Simulation summary

W (space group Im-3m), ordered alloy with La on 1 of 16 W sites, neutral W15La cell of symmetry Pm-3m, in tension along [100], other stresses relaxed | r2SCAN meta-GGA | length of the most stretched W–W bond at 0% tensile strain 3.245 Å | length of the most stretched W–W bond at 1% tensile strain 3.282 Å | length of the most stretched W–W bond at 2.5% tensile strain 3.337 Å | length of the most stretched W–W bond at 5% tensile strain 3.432 Å | length of the most stretched W–W bond at 7.5% tensile strain 3.531 Å | length of the most stretched W–W bond at 10% tensile strain 3.651 Å